{"compound": "VSnS₄", "space_group": "C2/m", "system": "two-dimensional structure, 1 layer thick", "method": "DFT (LDA)", "work function Φ [eV]": 6.13}